DFT results

At the r2SCAN level, an O atom (bonded to 2 Ga and 1 Zn; 2.48 Å from the defect) at an O vacancy holding two H (charge 0; as two H on metals; the missing O was bonded to 3 Ga; nearest metals Ga at 1.6 Å, Ga at 2.1 Å, Ga at 2.8 Å, Ga at 2.9 Å and Zn at 3.3 Å) in amorphous InGaZnO4 (cooled at 3 K/ps) (remark: such values missed their lab check; a learned potential made the glass; includes a lasting rearrangement of the glass) shows a ¹⁷O quadrupolar coupling constant C_Q of -4.36 MHz and an asymmetry parameter of the nuclear quadrupole interaction of 0.44.